First-principles data

compound, symmetry, case, method, remark, energy of substitution [eV]
rock-salt PbSe, Fm-3m, "Ta substituting for Pb, 1 in 16", vdW-DF-cx, doubtful: it includes the strain energy of another functional's geometry, 2.39